Calculated properties

At the r²SCAN level, LiBa4CuO4(CO3)2 (I-42m) shows a magnetic moment per atom of 0.00 μB/atom. At the r²SCAN level, NaZn4TlSb4 (I4) shows a magnetic moment per atom of 0.00 μB/atom. At the PBE level, YCrAs2 (R-3m) shows a magnetic moment per atom of 0.70 μB/atom. At the r²SCAN level, ZnBe3O4 (Pmn21) shows a magnetic moment per atom of 0.00 μB/atom. According to rev-vdW-DF2, carbon subsulfide (C3S2) (Cmce) has a magnetic moment per atom of 0.00 μB/atom. According to r²SCAN, CsP2N3F2 (Pmn21) has a magnetic moment per atom of 0.00 μB/atom. According to r2SCAN+rVV10, (AsCl3)(AsF3) (P-1) has a magnetic moment per atom of 0.00 μB/atom. According to r2SCAN+U, CoThI5Br (P21) has a magnetic moment per atom of 0.00 μB/atom. At the r²SCAN level, CsMnCrBr6 (P63/mmc) shows a magnetic moment per atom of 0.89 μB/atom. At the PBE level, KOs2O6 (Amm2) shows a magnetic moment per atom of 0.00 μB/atom. At the r2SCAN+rVV10 level, CsSnBrCl2 (P4/mbm) shows a magnetic moment per atom of 0.00 μB/atom. According to r²SCAN, K(ClO3)(O2) (Cm) has a magnetic moment per atom of 0.00 μB/atom. At the r²SCAN level, Mn2Ge (P4/nmm) shows a magnetic moment per atom of 0.00 μB/atom. According to PBE, La3Ir4Si4 (Immm) has a magnetic moment per atom of 0.00 μB/atom. According to r²SCAN, KAu3Si (R-3m) has a magnetic moment per atom of 0.00 μB/atom. According to r²SCAN, cobalt oxyhydroxide (CoO2H) (Pnnm) has a magnetic moment per atom of 0.00 μB/atom. According to r²SCAN, NaB2F7 (P1) has a magnetic moment per atom of 0.00 μB/atom. At the r²SCAN level, Fe4N3 (P-43m) shows a magnetic moment per atom of 0.00 μB/atom. At the r²SCAN level, Sc2NiSb2 (Pn-3m) shows a magnetic moment per atom of 0.00 μB/atom. At the HSEsol level, barium zinc oxysulfide (BaZnOS) (Cmcm) shows a magnetic moment per atom of 0.00 μB/atom. According to r2SCANh, CsRu2Se3 (Cmcm) has a magnetic moment per atom of 0.00 μB/atom. At the r2SCAN+rVV10 level, sodium bismuth titanate (NaBiTi2O6) (R-3) shows a magnetic moment per atom of 0.00 μB/atom. According to r²SCAN, Sc2W3Os (R-3m) has a magnetic moment per atom of 0.00 μB/atom. At the r2SCAN+D4 level, zirconium dichloride (ZrCl2) (C2/m) shows a magnetic moment per atom of 0.00 μB/atom.